DFT results

formula & space group & method & near-Fermi-level density of states (DOS, window half-width ≈ 0.2 eV) [states/eV per atom] & average band velocity magnitude at EF [10⁵ m/s] \\
\hline
Ni2GaAl & P4/mmm & revTPSS & 0.424 & 6.985 \\